Simulation summary

Q: What does DFT (r2SCAN) give for an In atom (neighbours O at 2.05, 2.08, 2.18 and 2.24 Å; H at 2.23 Å; nearest metal In at 3.13 Å; 1.89 Å from the defect) at an O vacancy with one H 3.6 Å away (charge 0; as H on metal; the missing O was bonded to 1 In, 1 Ga and 1 Zn; the metals nearest to the vacant site are In at 1.9 Å, In at 2.0 Å, In at 2.1 Å, In at 3.3 Å and In at 3.8 Å) in amorphous In-Ga-Zn oxide (In:Ga:Zn = 2:1:2) (remark: a learned potential made the glass; this form is never the stable one in HSE06)?
A: The net s spin on the atom (in its PAW sphere) is 0.023 electrons, the net p spin on the atom (in its PAW sphere) is 0.039 electrons and the net d spin on the atom (in its PAW sphere) is 0.019 electrons.

Q: What does rev-vdW-DF2 give for the reaction 5 Ti(CH3)2Cp2(g) + 6 SiH3Cl(g) → Ti5Si3(s) + 10 CpH(g) + 3 SiH2Cl2(g) + 5 C2H4(g) + 6 H2(g) (remark: this method missed its lab check, putting depositions too far uphill)?
A: The electronic reaction energy is 7.45 eV, the reaction free energy with each gas at 1 bar (200 °C) is -2.07 eV, the reaction free energy with each gas at 1 bar (300 °C) is -3.91 eV and the reaction free energy with each gas at 1 bar (400 °C) is -5.70 eV.

Task: estimate the ωB97M-V/SMD//B3LYP-D4 with no outer waters result for aqueous [Pb(C2O4)(OH)(H2O)]⁻ (distorted seesaw, singlet, ligand bound by 2 carboxyl O; ligand, in any protonation state: oxalate).
Answer: intrinsic atomic orbital charge on Pb 1.24 e, intrinsic atomic orbital charge on the oxalate ligand -1.63 e, intrinsic atomic orbital charge on the hydroxide ligand -0.67 e, intrinsic atomic orbital charge on the water ligand 0.06 e and intrinsic atomic orbital charge on the most positive H 0.417 e

Q: What does r2SCAN ΔSCF on r2SCAN+rVV10 geometries give for an N atom (in C3H8HfN; bonded to 2 C and Hf) of the adsorbed product of the step O-H* + (O)2Hf(NEtMe)2* → (O)3Hf(NEtMe)* + HNEtMe (earlier: Hf(NEtMe)4 binds at O-H and loses NEtMe as HNEtMe, then the grafted group loses NEtMe as HNEtMe to another O-H) on hydroxylated monoclinic HfO2(001), with 7.6 bridging OH per nm² (coverage 0.95 per nm²) (remark: not checked against measurements; the product may have lower forms)?
A: The core-level N 1s binding-energy shift (relative to N bonded to 2 C and Hf in gaseous Hf(NEtMe)4) is -0.02 eV, the initial-state part of the N 1s shift (relative to N bonded to 2 C and Hf in gaseous Hf(NEtMe)4) is 0.66 eV and the final-state (screening) part of the N 1s shift (relative to N bonded to 2 C and Hf in gaseous Hf(NEtMe)4) is -0.68 eV.

Q: What does LAK on r2SCAN geometries give for an O atom (bonded to 1 Ga and 2 Zn; 2.35 Å from the defect) at an O vacancy holding one H (charge -1; as H on metal; the missing O was bonded to 2 Ga and 2 Zn; nearest metals Ga at 1.7 Å, Zn at 2.1 Å, Ga at 2.3 Å, Zn at 2.4 Å and Zn at 2.8 Å) in amorphous Ga-Zn-O with Ga:Zn = 1:1 (remark: such values missed their lab check; a learned potential made the glass; it may ionize in a larger cell; metals trap two of the electrons)?
A: The quadrupole coupling C_Q of ¹⁷O is 4.34 MHz.

Q: What does r2SCAN+rVV10 on rev-vdW-DF2 geometries give for an ordered monolayer of the phosphonic acid C2H7O3P (R-PO(OH)2 → RPO3H* + ½ H2, R = ethyl) on bare Ir(111) substrate (packing density 3.93 molecules/nm², 1 per supercell) (remark: this kind of calculation missed its lab check; such changes were mostly too negative)?
A: The change in work function on coating is -2.02 eV.

Task: estimate the TASK on r2SCAN geometries result for Br-substituted ZnSe (F-43m, 3.12% Br occupancy on the Se site, 6.9×10²⁰ cm⁻³) (neutral dopants in a periodic supercell, undoped r2SCAN lattice parameters, without SOC) (remark: not checked against measurements).
Answer: shift of the valence band edge on doping (aligned at the host's cores) -0.069 eV, spectral weight kept by the valence band edge 97 %, share of the valence band edge on Br 0.7 %, shift of the conduction band edge on doping (aligned at the host's cores) -0.095 eV, spectral weight kept by the conduction band edge 99 % and share of the conduction band edge on Br 1.1 %

Q: What does binary-encounter-Bethe (BEB) theory on G0W0 levels//ωB97X-D3(BJ) give for gaseous BEt (name: ethylboron) (remark: this method missed its lab check)?
A: The peak total electron-impact ionization cross section is 8.15 Å².

Task: estimate the DFT (r2SCAN) result for a Ga atom (bonded to 4 O; 2.88 Å from the defect) at interstitial H (charge -1; as H on metal; nearest metals Zn at 1.6 Å, Ga at 1.9 Å, Ga at 2.9 Å, Ga at 2.9 Å and Ga at 3.0 Å) in amorphous Ga-Zn-O with Ga:Zn = 2:1 (remark: such values missed their lab check; a learned potential made the glass; usually not the lowest form at this charge; the sign means little, as η is near 1).
Answer: quadrupole coupling C_Q of ⁷¹Ga -15.1 MHz and field-gradient asymmetry η 0.91

Task: estimate the PBEsol + defect scattering theory result for interstitial O next to a vacancy of Al in Al3Ti (space group I4/mmm) (vacancy on the 4d Al site, in a hole beside the vacant site, D022 structure) (remark: not checked against measurements).
Answer: residual resistivity in the dilute limit (averaged over directions) 25.4 μΩ cm per at.%

Task: estimate the r2SCAN+rVV10 on rescaled PBEsol geometries result for the (322) surface of W (space group Im-3m) (unreconstructed, vicinal to (211)) (remark: not checked against measurements; run without spin, though a magnetic state lies lower).
Answer: surface energy 4.23 J/m2
When W (Im-3m) is measured, the mean surface energy is 2.9 J/m² (crystal-vapor).

Q: What does LAK on r2SCAN geometries give for an O atom (bonded to 2 In and 1 Ga; to 2 In, 1 Ga and 1 Zn without the defect; 3.45 Å from the defect) at interstitial H (charge +1; as a hydroxyl; nearest metals Zn at 2.3 Å, Zn at 2.4 Å, Zn at 2.5 Å, Ga at 2.6 Å and In at 2.9 Å) in a-InGaZnO4 cooled at a rate of 3 × 10¹² K/s (remark: such values missed their lab check; a learned potential made the glass; includes a lasting rearrangement of the glass)?
A: The quadrupole coupling C_Q of ¹⁷O is -4.41 MHz.

Task: estimate the r2SCAN+rVV10 result for InMe3 adsorbed on bare Au(111) (coverage 0.86 × 10¹⁴ cm⁻², molecular state) (remark: the real surface's reconstruction is left out; at best metastable, as a reacted form is lower in r2SCAN+rVV10).
Answer: shortest bond from adsorbate In to surface Au 3.01 Å and largest change in In-C bond length on adsorption 0.043 Å

Task: estimate the r2SCAN+rVV10 result for a freestanding (100)-oriented film of TiO2 in the α-PbO2 structure (Pbcn, 6 cation layers thick) (Miller indices referred to a 4.5 × 5.5 × 4.9 Å cell, 3 H2O adsorbed per 27 Å² surface cell on each side) (remark: not checked against measurements).
Answer: surface stress along the cell's 4.88 Å edge (positive if tensile) -2.31 N/m, surface stress perpendicular to the cell's 4.88 Å edge (positive if tensile) -1.93 N/m and magnitude of the shear surface stress along the cell's 4.88 Å edge 0.00 N/m

Task: estimate the harmonic transition-state theory on RPBE//rev-vdW-DF2 result for the surface reaction SiH2I2* → SiHI2* + H* on NiSi (111), Ni/Si-terminated, carrying 1.9 EtCp per nm² beforehand (in-plane cell area 1.54 nm²) (remark: the saddle has no imaginary mode on a rigid slab).
Answer: log10 of the backward rate constant in s⁻¹ (300 °C, per site at unit coverages) 1.1 and log10 of the reaction probability per collision from the gas (300 °C, if the layer doesn't block it) -8.0

Task: estimate the r2SCAN on PBEsol geometries result for randomly distributed S_Al substitutional defects in nickel monoaluminide (space group Pm-3m, cubic) (defect-to-lattice-site ratio 11.8:100, corresponding to 24% of the aluminum positions) (remark: the lattice partly rebuilt itself on relaxing; not fully relaxed).
Answer: density of states at the Fermi level 0.36 states/(eV atom)

Task: estimate the DFT (PBEsol) result for the band of the Ti-N stretch of N bonded to two C and Ti (one mode per cell) at the reacting site after the step Ti(NMe2)4 → Ti(NMe2)3* + NMe2* on adsorbate-free Ru(0001) (in-plane cell area of 1.0 nm²) (remark: the product may have lower forms).
Answer: mean length of the stretching bonds 1.926 Å

Task: estimate the DD-PBE0 on HSE06 geometries result for zirconium substituting for gallium (ZrGa) in gallium monoarsenide (charge 0, spin 1/2, about D2 symmetry, nucleus: Zr with 4 As at 2.61 Å, part of the defect and with the most spin).
Answer: net spin on the atom (in its Voronoi cell) 0.681 electrons

Q: What does r2SCAN-D4//ωB97X-D3(BJ) give for the ligand redistribution TiH2F2(g) + AlH3(g) → TiH3F(g) + AlH2F(g) (remark: not checked against measurements)?
A: The reaction enthalpy at 298 K is 53.4 kJ/mol.

Q: What does DFT (r2SCAN) give for an O atom (bonded to 2 In and 1 Zn; to 2 In and 2 Zn without the defect; 2.67 Å from the defect) at an O vacancy holding two H (charge +2; as one H on metal and a hydroxyl; the missing O was bonded to 1 In, 1 Ga and 2 Zn; nearest metals Ga at 1.9 Å, Zn at 2.0 Å, In at 2.6 Å, Ga at 3.3 Å and Zn at 3.5 Å) in In-Ga-Zn oxide (amorphous, 1:1:4 metal atomic ratio) (remark: such values missed their lab check; a learned potential made the glass; the structure isn't a minimum in HSE06)?
A: The quadrupole coupling C_Q of ¹⁷O is 5.29 MHz and the field-gradient asymmetry η is 0.74.

Task: estimate the PBEsol ΔSCF on r2SCAN+rVV10 geometries result for a C atom (bonded to O and Co, and to Co of the surface) of intact adsorbed Co2(CO)8 on bare CoSi2(111), ending in a Si-Co-Si trilayer (coverage 0.91 per nm²) (remark: its lab check passed, but had no case like this; at best metastable, as a reacted form is lower).
Answer: core-level C 1s binding energy (from the Fermi level, calibrated to one measured line) 285.20 eV

Task: estimate the RPBE on r2SCAN geometries result for Ga on Au's site in AuAl2 (space group Fm-3m) (remark: not checked against measurements).
Answer: solution energy (against bulk Ga and bulk Au) 1.45 eV

Q: What does r2SCAN+rVV10 give for an O atom (bonded to C; one of 3 alike) of intact adsorbed Co(CO)3(NO) on adsorbate-free Cu(111) (at a coverage of 1.14/nm²)?
A: The bond length O-C is 1.15 Å and the height above the adsorbate-free surface's top heavy atom is 3.0 Å.

Task: estimate the RPBE ΔSCF on r2SCAN+rVV10 geometries result for a surface Ti atom (bonded to 5 N, and to S of the adsorbate; 0.1 Å below the adsorbate-free surface's top heavy atom) beside intact adsorbed SO2 on clean TiN(100) surface (at a coverage of 0.86/nm²) (remark: its lab check passed, but had no case like this; its calibration, in a metal, may not carry over).
Answer: core-level Ti 2p3/2 binding energy (from the Fermi level, calibrated to one measured line) 454.76 eV